{"formula": "cubic tungsten oxide WO3", "sg": "Pm-3m", "xc": "r2SCAN", "average electronic dielectric constant": 7.83, "experiment": "WO3 (P21/c): electronic permittivity 5 (300 K)"}
{"formula": "α-WB", "sg": "I41/amd", "xc": "r2SCAN", "Drude plasma energy [eV]": 5.9, "rms Fermi velocity √⟨v_F²⟩ [×10⁶ m/s]": 0.70, "spin-summed density of states at the Fermi energy [per eV per atom]": 0.28, "λ": 0.47, "λtr": 0.51, "phonon energy at 50% of the integrated transport EPC strength λtr [meV]": 20}
{"formula": "rhombohedral strontium holmium rhodium oxide Sr3HoRhO6", "sg": "R-3c", "xc": "r2SCAN", "specific heat at constant volume at 298 K [J g⁻¹ K⁻¹]": 0.363}
{"formula": "monoclinic manganese palladium oxide Mn2PdO6", "sg": "C2/m", "case": "600 K", "xc": "r2SCAN+U+rVV10", "median group velocity of heat-carrying phonons along the direction of lowest thermal conductivity [km/s]": 1.4, "median lifetime of phonons carrying heat along the worst-conducting direction [ps]": 21}
{"formula": "BiTeO4", "sg": "Cc", "xc": "r2SCAN", "remark": "signs depend on the cell's orientation", "piezoelectric matrix element d11 (strain-charge form) [pC/N]": 31.8, "piezoelectric matrix element d12 (strain-charge form) [pC/N]": 23.1, "piezoelectric matrix element d13 (strain-charge form) [pC/N]": -56.1, "piezoelectric matrix element d15 (strain-charge form) [pC/N]": -3.7, "piezoelectric matrix element d24 (strain-charge form) [pC/N]": 11.2, "piezoelectric matrix element d26 (strain-charge form) [pC/N]": 1.5}
{"formula": "rhombohedral copper cobalt oxide CuCoO3", "sg": "R-3", "case": "300 K", "xc": "r2SCAN+U", "upper cut-off frequency enclosing 50% of the integrated spectral thermal conductivity κ(ω) for 100 nm grains [1/cm]": 142, "upper cut-off frequency enclosing 90% of the integrated spectral thermal conductivity κ(ω) for 100 nm grains [1/cm]": 267}
{"formula": "tetragonal titanium palladium indium antimonide Ti2Pd2InSb", "sg": "I-42d", "case": "300 K", "xc": "r2SCAN", "upper cut-off frequency enclosing 50% of the integrated spectral thermal conductivity κ(ω) for 100 nm grains [1/cm]": 66, "upper cut-off frequency enclosing 90% of the integrated spectral thermal conductivity κ(ω) for 100 nm grains [1/cm]": 121}
{"formula": "monoclinic strontium oxide SrO2", "sg": "C2/c", "case": "electrons", "xc": "r2SCAN with spin–orbit coupling", "Seebeck coefficient at 600 K and a carrier concentration of 1e+18 cm⁻³ [μV/K]": -662, "Seebeck coefficient at 600 K and a carrier concentration of 1e+19 cm⁻³ [μV/K]": -464, "Seebeck coefficient at 600 K and a carrier concentration of 1e+20 cm⁻³ [μV/K]": -269, "Seebeck coefficient at 600 K and a carrier concentration of 1e+21 cm⁻³ [μV/K]": -102}
{"formula": "triclinic AgBiFe2O6(O2)", "sg": "P1", "xc": "PBEsol+U", "static εr": 37.7}
{"formula": "monoclinic copper magnesium oxide CuMg2O3", "sg": "C2/m", "xc": "r2SCAN", "remark": "without LO-TO splitting", "highest Γ-point phonon frequency [1/cm]": 553}
{"formula": "tetragonal LuAsO4", "sg": "I41/amd", "case": "300 K", "xc": "r2SCAN", "median phonon mean free path for heat conduction [nm]": 51, "median phonon group velocity (heat-carrying modes) [km/s]": 3.1, "median τph (heat carriers) [ps]": 16}
{"formula": "trigonal magnesium zinc oxide Mg2ZnO3", "sg": "P-3m1", "xc": "HSE06", "electronic dielectric constant": 3.37, "real part of the refractive index": 1.84, "birefringence Δn": 0.015, "reflectance in the transparent region below the gap": 0.087, "electronic polarizability αe [Å³ per formula unit]": 5.96}
{"formula": "AuAsS", "sg": "Pca21", "case": "holes", "xc": "HSE06 with spin–orbit coupling", "Seebeck coefficient at 300 K and a carrier concentration of 1e+18 cm⁻³ [μV/K]": 550, "Seebeck coefficient at 300 K and a carrier concentration of 1e+19 cm⁻³ [μV/K]": 353, "Seebeck coefficient at 300 K and a carrier concentration of 1e+20 cm⁻³ [μV/K]": 170, "Seebeck coefficient at 300 K and a carrier concentration of 1e+21 cm⁻³ [μV/K]": 42}
{"formula": "MnFe7", "sg": "I4/mmm", "xc": "r2SCAN", "site-projected magnetic moment of Mn [μB]": 3.46}
{"formula": "orthorhombic yttrium aluminum nitride YAl2N3", "sg": "Cmc21", "xc": "r2SCAN", "elastic tensor component C11 [GPa]": 285, "elastic tensor component C12 [GPa]": 142, "elastic tensor component C13 [GPa]": 106, "elastic tensor component C22 [GPa]": 273, "elastic tensor component C23 [GPa]": 118, "elastic tensor component C33 [GPa]": 297}
{"formula": "YInTeO6", "sg": "P312", "xc": "r2SCAN", "static εr": 11.9}
{"formula": "CoSi(BO3)2", "sg": "R-3", "case": "at 300 K", "xc": "r2SCAN+U", "lattice thermal conductivity κL of an individual 100 nm crystallite along the a axis [W/(m·K)]": 15, "single-grain lattice thermal conductivity κl (b axis, 100 nm grain) [W/(m·K)]": 15, "κL along c in a single 100 nm grain [W/(m·K)]": 9.2}
{"formula": "rhombohedral thallium bismuth telluride TlBiTe2", "sg": "R-3m", "xc": "r2SCAN+rVV10", "remark": "without LO-TO splitting", "highest Γ-point phonon frequency [1/cm]": 111}
{"formula": "tetragonal molybdenum boride Mo3B2", "sg": "P4/mbm", "xc": "r2SCAN", "remark": "without LO-TO splitting", "highest Γ-point phonon frequency [1/cm]": 625}
{"formula": "tetragonal Ca2MgSbN", "sg": "P4/mmm", "xc": "r2SCAN with spin–orbit coupling", "remark": "The undoped crystal's own electrons and holes change the coefficient by 10 μV/K or more up to 10¹⁹ per cm³ at 300 K, up to 10¹⁹ at 600 K and up to 10²⁰ at 900 K, and the second set's often at heavier doping and lower temperature too. Those values hang on the gap, and on giving electrons and holes the same relaxation time. r2SCAN usually makes a gap too narrow. HSE06 gives these bands a gap of 0.05 eV", "thermoelectric power of the undoped crystal parallel to the a axis at 300 K [μV/K]": -73, "thermoelectric power of the undoped crystal parallel to the a axis at 600 K [μV/K]": -77, "thermoelectric power of the undoped crystal parallel to the a axis at 900 K [μV/K]": -76, "Seebeck tensor component Scc at 300 K without doping [μV/K]": 164, "Seebeck tensor component Scc at 600 K without doping [μV/K]": 132, "Seebeck tensor component Scc at 900 K without doping [μV/K]": 110}
{"formula": "W3MoSe4S4", "sg": "P3m1", "case": "at 300 K", "xc": "r2SCAN+rVV10", "median phonon mean free path for heat conduction [nm]": 250, "median phonon group velocity (heat-carrying modes) [km/s]": 2.8, "median τph (heat carriers) [ps]": 58}
{"formula": "monoclinic AlNbO4", "xc": "r2SCAN", "Frohlich parameter (hole)": 4.3, "electron Fröhlich coupling constant": 3.1}
{"formula": "vesignieite BaCu3V2O8(OH)2", "sg": "C2/m", "xc": "r2SCAN", "remark": "has imaginary modes", "phonon ω_min (imaginary modes negative) [1/cm]": -84, "highest phonon frequency ω_max [1/cm]": 2853, "highest long-wavelength LO phonon frequency ωLO [1/cm]": 2853}
{"formula": "rhombohedral cadmium zinc telluride CdZnTe2", "sg": "R3m", "xc": "r2SCAN with spin–orbit coupling", "intrinsic a-axis conductivity per unit relaxation time (σa/τ) at T = 600 K [×10¹⁸ per Ω m s]": 0.00016, "intrinsic a-axis conductivity per unit relaxation time (σa/τ) at T = 900 K [×10¹⁸ per Ω m s]": 0.0080, "σc/τ (undoped, 600 K) [×10¹⁸ per Ω m s]": 0.00011, "σc/τ (undoped, 900 K) [×10¹⁸ per Ω m s]": 0.0056}